{"compound": "platinum", "space_group": "Fm-3m, #225", "system": "(110) cleavage, stepped cleavage surface, 2.79 Å × 7.88 Å surface cell", "method": "PBEsol on rescaled r²SCAN geometries", "remark": "not checked against measurements", "work of cleavage into two relaxed surfaces with the energetically most favourable structure found at the r2SCAN level [J/m2]": 4.24}
{"compound": "copper", "space_group": "Fm-3m, #225", "system": "(111) cleavage with Be replacing Cu atoms at the fracture plane, Γ_Be = 4.52 nm⁻² (1 per 4 primitive 2D cells), cell charge q = 0, cleaved between atomic planes spaced by 2.06 Å", "method": "DFT-r2SCAN", "remark": "not checked against measurements", "relaxed cleavage energy (sum over both faces) [J/m2]": 3.22}
{"compound": "aluminum", "space_group": "Fm-3m, #225", "system": "(111) cleavage with V replacing Al atoms at the fracture plane, Γ_V = 3.63 nm⁻² (1 per 4 primitive 2D cells), cell charge q = 0, cleaved between atomic planes spaced by 2.30 Å", "method": "DFT-r2SCAN", "remark": "not checked against measurements", "relaxed cleavage energy (sum over both faces) [J/m2]": 2.09}
{"compound": "Co", "space_group": "P63/mmc", "system": "cleavage through a sheet of Al on Co sites in the (0001) plane, 4.78 Al per nm² or 1 per 4 primitive cells of the plane, neutral cell, cut between atomic planes 1.98 Å apart", "method": "r²SCAN+rVV10 on rescaled PBEsol geometries", "remark": "not checked against measurements", "relaxed cleavage energy (sum over both faces) [J/m2]": 4.57}
{"compound": "rhodium", "space_group": "Fm-3m, #225", "system": "(111) cleavage with Be replacing Rh atoms at the fracture plane, Γ_Be = 4.0 nm⁻² (1 per 4 primitive 2D cells), cell charge q = 0, cleaved between atomic planes spaced by 2.19 Å", "method": "r²SCAN+rVV10 on r²SCAN geometries", "remark": "not checked against measurements", "relaxed cleavage energy (sum over both faces) [J/m2]": 5.21}
{"compound": "titanium disilicide", "space_group": "Fddd, #70", "system": "(110) cleavage, C54, lattice parameters b < a < c, cleaved between adjacent Si planes spaced 0.72 Å apart", "method": "DFT-r2SCAN", "remark": "not checked against measurements; r2SCAN probably overstates the clean faces' magnetism", "relaxed W_sep (1×1 cell, total for the two surfaces) [J/m2]": 3.78, "rigid decohesion energy (sum over both surfaces, no relaxation) [J/m2]": 4.93, "ideal cleavage strength (rigid separation) [GPa]": 30.9, "crack opening at the maximum of the traction–separation curve [angstrom]": 0.68, "unrelaxed work of separation per bond broken [eV]": 0.57}
{"compound": "Si3N4", "space_group": "P63/m", "system": "cleavage on the (10-11) plane, β-Si3N4-type structure, cut between atomic planes 0.26 Å apart, with N outermost on both sides", "method": "HSE06 on r²SCAN geometries", "remark": "not checked against measurements; may depend on the slab's thickness", "relaxed W_sep (1×1 cell, total for the two surfaces) [J/m2]": 6.10}
{"compound": "tantalum carbide", "space_group": "Fm-3m, #225", "system": "(111) cleavage, separated into stepped faces in a 6.31 Å by 6.31 Å, 60° simulation cell", "method": "r²SCAN+rVV10 on r²SCAN geometries", "remark": "not checked against measurements", "work of cleavage into two relaxed surfaces with the energetically most favourable structure found at the r2SCAN level [J/m2]": 7.14}